First-principles data

r2SCAN+rVV10 run on V2Mo5 (C2/m) finished: density of states within about 0.2 eV of the Fermi level = 0.523 states/eV per atom
r2SCAN run on Mn2YC2 (I4/mmm) (remark: doubtful: it relaxed to a cell whose proportions differ from the given one's by over 8%) finished: density of states within about 0.2 eV of the Fermi level = 0.420 states/eV per atom, spin polarisation near the Fermi level = -33.15 %, largest spin moment on one atom = 1.767 μB
PBEsol+SOC run on Lu2FeIn (P4/mmm), on the lattice of Sc2FeIn finished: density of states within about 0.2 eV of the Fermi level = 0.485 states/eV per atom
LDA run on ordered Mo0.5W0.5Co2Ni (Cmmm), +2.4% (010) biaxial strain finished: density of states within about 0.2 eV of the Fermi level = 1.234 states/eV per atom
revTPSS run on ordered Al0.5Ga0.5SbN2 (I-4) finished: density of states within about 0.2 eV of the Fermi level = 0.298 states/eV per atom
r2SCAN+rVV10 run on Ir3Co (Pm-3m), ε_biax = +2.4% in the (001) plane, all other strains zero finished: density of states within about 0.2 eV of the Fermi level = 1.485 states/eV per atom, mean Fermi velocity = 3.858 10⁵ m/s, energy relative to the unstrained cell = 36.09 meV/atom, mean in-plane stress, positive in tension = 17.20 GPa
HSE06 run on Mg3NiAu2 (P4/mmm) finished: density of states within about 0.2 eV of the Fermi level = 0.270 states/eV per atom
r2SCAN run on MoN (Pnma), -2.4% strain along [001], no Poisson relaxation finished: density of states within about 0.2 eV of the Fermi level = 0.367 states/eV per atom, energy relative to the unstrained cell = 10.20 meV/atom, uniaxial stress, positive in tension = -13.48 GPa
LDA (VWN) run on HfTe (P4/nmm), +3.6% biaxial strain in the (001) plane finished: density of states within about 0.2 eV of the Fermi level = 0.615 states/eV per atom, mean Fermi velocity = 3.135 10⁵ m/s
LDA run on NiMn5 (P-62m) finished: density of states within about 0.2 eV of the Fermi level = 1.280 states/eV per atom
rVV10 run on FeNi2Ga (P4/mmm), at 7.5 GPa finished: density of states within about 0.2 eV of the Fermi level = 0.879 states/eV per atom, mean Fermi velocity = 2.015 10⁵ m/s, spin polarisation near the Fermi level = -74.02 %, largest spin moment on one atom = 2.387 μB, magnetocrystalline anisotropy (positive for an easy axis) = 0.056 meV/atom, magnetocrystalline anisotropy per volume (positive for an easy axis) = 0.781 MJ/m³
vdW-DF-cx run on InAlPt (P4/nmm) finished: density of states within about 0.2 eV of the Fermi level = 0.381 states/eV per atom